compound & space group & case & theory & remark & result & experiment \\
\hline
monoclinic Ce$_{2}$ZnZr$_{5}$N$_{10}$ & Cm, no. 8 & - & DFT (r2SCAN) & - & modulus of elasticity in shear 101 GPa; elastic modulus (E) 259 GPa & - \\
Ti3S4 & C2/m & - & DFT (r2SCAN) & - & calculated density 3.75 g/cm³; E$_{hull}$ (compound itself excluded from the hull) 35 meV/atom; cohesive energy (E$_{coh}$) 5.32 eV per atom; N(E$_{F}$) 0.54 per eV per atom & density 3.798 g/cm³ (monoclinic superstructure of NiAs type, powder, pycnometry) \\
monoclinic SiSe & C2/m, no. 12 & (100) facet & r2SCAN+rVV10 & - & specific surface energy 0.12 J/m2 & - \\
monoclinic Au$_{5}$Zn & C2/m, no. 12 & - & DFT (r2SCAN) & - & calculated density 17.16 g/cm³; N(E$_{F}$) 0.276 per eV per atom & - \\
monoclinic Ba$_{7}$Ca$_{16}$HgBr$_{48}$ & Cm, no. 8 & - & r2SCAN0 & - & calculated density 3.54 g/cm³; E$_{hull}$ (compound itself excluded from the hull) 37 meV/atom & - \\
Pd2Ta5Mo2N6 & P63/mmc & (0001) surface & RPBE & - & hydrogen adsorption energy calculated with the RPBE functional -0.19 eV & - \\
monoclinic GdAg$_{8}$Cd$_{3}$InSn$_{3}$Te$_{12}$S$_{4}$ & Pm, no. 6 & - & r2SCAN+rVV10 & the magnetic order is undecided & net spin moment 0.22 μB per atom & - \\
monoclinic Cs$_{2}$Ge$_{2}$SiO$_{7}$ & Cc, no. 9 & - & r2SCAN+rVV10 & - & formation energy per atom -2.24 eV per atom & - \\
Li6AcSb3 & R-3m & - & r2SCAN+rVV10 & - & calculated band gap 0.55 eV & - \\
monoclinic Zn$_{3}$Ta$_{2}$O$_{8}$ & C2/c, no. 15 & interstitial Au atom & the study of a defect (r2SCAN, against HSE06's band edges) & - & defect formation energy at mid-gap under the most favorable growth conditions 2.80 eV; gold interstitial defect formation energy relative to the pure element, with the Fermi level at midgap 2.80 eV & - \\
monoclinic Li$_{6}$SrCa$_{3}$P$_{2}$N$_{8}$ & P2$_{1}$/c, no. 14 & - & HSEsol & - & net spin moment 0.00 μB per atom & - \\
rhombohedral UMo$_{6}$S$_{8}$ & R$\bar{3}$, no. 148 & (11$\bar{2}$0) facet & DFT (r2SCAN) & on (11−20), next to S and U & DFT-r2SCAN reaction barrier for H$_{2}$ dissociation starting from the free molecule and clean surface 1.4 eV; r2SCAN activation energy for dissociation of adsorbed H$_{2}$ 1.75 eV; r2SCAN transition-state energy for H$_{2}$ dissociation 1.40 eV; energy of dissociatively adsorbed H$_{2}$ with adjacent fragments, using the r²SCAN functional 1.31 eV & - \\
Ru3PdAl4 & Pmmm & - & DFT (r2SCAN) & - & bulk modulus B$_{0}$ 209 GPa & - \\
orthorhombic PdSbO$_{4}$ & P2$_{1}$2$_{1}$2, no. 18 & - & DFT (r2SCAN) & - & cell volume per atom 11.4 A^3/atom & - \\
Co11Ir2 & R-3m & - & DFT (r2SCAN) & - & calculated density 11.35 g/cm³; cohesive energy (E$_{coh}$) 5.04 eV per atom; N(E$_{F}$) 0.72 per eV per atom & - \\
KAg2SbS4 & I-42m & - & DFT (r2SCAN) & - & net spin moment 0.00 μB per atom & - \\
rhombohedral Cu$_{31}$O$_{16}$ & R$\bar{3}$m, no. 166 & - & DFT (r2SCAN) & - & calculated density 6.13 g/cm³; E$_{hull}$ (compound itself excluded from the hull) 40 meV/atom; cohesive energy (E$_{coh}$) 4.02 eV per atom; N(E$_{F}$) 0.27 per eV per atom & - \\
orthorhombic La$_{3}$Bi$_{5}$O$_{8}$I$_{4}$Cl$_{4}$ & Pmm2, no. 25 & - & DD-RSH-CAM with spin-orbit coupling & - & calculated band gap 2.70 eV & - \\
hexagonal YFe$_{3}$Co$_{2}$ & P6/mmm, no. 191 & - & DFT (r2SCAN) & - & formation energy per atom -0.09 eV per atom & - \\
monoclinic ThFeGe$_{2}$ & P2$_{1}$/m, no. 11 & (10$\bar{1}$) facet & DFT (r2SCAN) & - & workfunction 3.35 eV & - \\
Ni8In4TaTe8 & P63/mmc & - & hybrid DFT (HSE06) & - & calculated band gap 0.00 eV & - \\
Mg2TiB4 & R-3m & (0001) surface, slab: large & DFT (r2SCAN) & - & E$_{ads}$(H) from r2SCAN -0.38 eV; ΔE$_{ads}$(CH$_{3}$) at the r²SCAN level 0.59 eV; r2SCAN adsorption energy of H relative to that of CH$_{3}$ -0.96 eV & - \\
ZnFe2(AsO4)2(OH)2 & P21/c & - & r2SCAN+U & - & formation energy per atom -1.52 eV per atom & - \\
orthorhombic Sr$_{2}$SiO$_{4}$ & Pnma, no. 62 & - & hybrid DFT (HSE06) & - & calculated min. direct gap 5.30 eV; calculated energy gap including spin-orbit interaction 5.21 eV; calculated density 3.95 g/cm³; E$_{hull}$ (compound itself excluded from the hull) 25 meV/atom & density 4.5 g/cm³ (orthorhombic, 298 K) \\